Calculated properties

LAK on r²SCAN geometries predicts that an O atom (bonded to 2 In and 1 Ga; 3.85 Å from the defect) at an O vacancy (charge 0; the missing O was bonded to 2 In, 1 Ga and 1 Zn; nearest metals In at 1.8 Å, Zn at 1.9 Å, Ga at 2.2 Å, In at 2.7 Å and Zn at 3.2 Å) in InGaZnO4 with an amorphous structure (remark: such values missed their lab check; a learned potential made the glass) has a quadrupole coupling C_Q of ¹⁷O of 4.98 MHz.